Simulation summary

formula, case, theory, remark, result
Cu diffusion along the Σ7 (21-30)[0001] symmetric tilt grain boundary in hcp Ru, -, RPBE, the same calculation in r2SCAN missed its lab check, E_m of the substitutional Cu–Ru vacancy pair along [4-510] 2.32 eV; migration activation energy E_m of interstitial(cy) Cu parallel to [0001] 1.20 eV
Cu diffusion along the coincidence interface of Ru(0001) with two sheets of graphene, "matched at 13:16 surface cells, rotated by 13.9°, graphene strained by -1% and -1%", r²SCAN+rVV10, the same calculation in r2SCAN missed its lab check; an idealized interface, E_m of the substitutional Cu–Ru vacancy pair along [2-1-10] 2.12 eV; E_m of the substitutional Cu–Ru vacancy pair along [01-10] 2.12 eV